{"formula": "Ni3Sn", "sg": "Fm-3m, No. 225", "xc": "DFT-r2SCAN", "heat of formation [eV atom⁻¹]": -0.08, "expt.": "Ni3Sn (MgCd3 type, P63/mmc): formation enthalpy -24.6 kcal/mol, or -0.267 eV/atom (298 K)"}
{"formula": "CuMg2TeO6", "sg": "P1, No. 1", "xc": "DFT-r2SCAN", "heat of formation [eV atom⁻¹]": -1.81}
{"formula": "Ti10Ga3As3", "sg": "P-62m, No. 189", "xc": "DFT-r2SCAN", "heat of formation [eV atom⁻¹]": -0.76}
{"formula": "Na2BaH4", "sg": "Cmcm, No. 63", "xc": "r2SCAN+rVV10", "heat of formation [eV atom⁻¹]": -0.39}
{"formula": "Hf3In", "sg": "I4/mmm", "xc": "DFT-r2SCAN", "heat of formation [eV atom⁻¹]": -0.18}
{"formula": "Pd7Cu4Zn", "sg": "P-3m1", "xc": "DFT-r2SCAN", "heat of formation [eV atom⁻¹]": -0.17}
{"formula": "Y5Ge3C", "sg": "P63/mcm", "xc": "DFT-r2SCAN", "heat of formation [eV atom⁻¹]": -0.86}
{"formula": "La3Y2Ag3", "sg": "Immm, No. 71", "xc": "DFT-r2SCAN", "heat of formation [eV atom⁻¹]": -0.18}